Computed values

When the gas-phase ion-pair formation e⁻ + SiH2BrI → SiH2Br⁺ + I⁻ + e⁻ is calculated with B2GP-PLYP-D3(BJ)//ωB97X-D3(BJ) (remark: not checked against measurements), the thermochemical threshold Eth(0 K) is 7.91 eV.
We ran RPBE ΔSCF on r2SCAN+rVV10 geometries on a surface Ru atom (bonded to 6 Al and 4 Ru, and to Cl of the adsorbate; level with the adsorbate-free surface's top heavy atom; one of 4 alike) beside reacted SiMeCl3 (split into CH3Si (on Al and Ru) and 3 × Cl (on Al and Ru)) on clean RuAl(110) slab (coverage 1.00 × 10¹⁴ cm⁻²) (remark: its lab check passed, but had no case like this; other products may be lower) and found that its Ru 3d5/2 BE shift from the substrate signal is -0.09 eV.
We ran DFT-r2SCAN on Al4Ca in I4/mmm (remark: not checked against measurements) and found that its electron-phonon coupling parameter is 0.416, its transport electron-phonon coupling constant λtr along a is 0.470, its transport electron-phonon coupling constant λtr along c is 0.384 and its ω_log is 14.6 meV.
When an O atom (bonded to 2 In and 1 Ga; 3.21 Å from the defect) at an O vacancy (charge +2; the missing O was bonded to 2 In and 1 Ga; nearest metals In at 2.1 Å, Ga at 2.4 Å, In at 2.8 Å, In at 3.1 Å and In at 3.5 Å) in In-Ga-O in the amorphous phase (In:Ga at. ratio 3:1) is calculated with LAK on r2SCAN geometries (remark: such values missed their lab check; a learned potential made the glass; includes a lasting rearrangement of the glass), the NQCC C_Q for ¹⁷O is 5.17 MHz.
We ran ωB97M-V/SMD//B3LYP-D4 with no outer waters on [La(H₂O)₉]³⁺(aq) + C₃H₂O₄²⁻(aq) ⇌ [La(C₃H₂O₄)(H₂O)₈]⁺(aq) + H₂O (ligand, in any protonation state: malonate) (remark: this method missed its lab check; the method's mean absolute error on like measurements is 8.1 log units) and found that its base-10 logarithm of the binding constant K at 25 °C is 8.7 and its ΔG° of reaction at 25 °C is -49.5 kJ/mol.
When an O vacancy holding two H in amorphous InGaZnO4 of low density (4.75 g/cm³) is calculated with HISS (remark: a learned potential made the glass; not checked against measurements), the standard deviation of the ε(+2/0) transition level across defect sites is 0.27 eV and the site-to-site variation (standard deviation) of the +2/0 level, after any energetically favorable hop at each charge is 0.20 eV.
When Cl at the asymmetric 70° grain boundary (10 -6 -4 1)/(8 -6 -2 -9) in hcp Ru (lowest arrangement found, 7.94 solute atoms per nm²) is calculated with RPBE (remark: not checked against measurements; the solute changed the boundary's structure; a lower structure may exist), the ΔE_seg averaged per solute atom, reference most stable site in bulk Ru (negative = bound) is -3.82 eV.
We ran ωB97X-D3(BJ) on gaseous Ga(tBu) (name: (tert-butyl)gallium) and found that its Hirshfeld charge of the gallium atom is 0.20 e and its q_Hirshfeld(tBu) is -0.20 e.